Calculated properties

Compound; System; Theory; Remark; Maximum E_recoil over all H atoms of the slab [eV]
Si(111):H (one H per top Si atom) after exchange of 5.2 H per nm² for F; one impact of a neutral 50 eV Ar atom, normal incidence, impact parameter 1.28 Å to F (1.6 Å above the top) and 1.25 Å to Si (0.1 Å below the top), slab at 0 K; r2SCAN molecular dynamics; one trajectory, not a mean; 0.33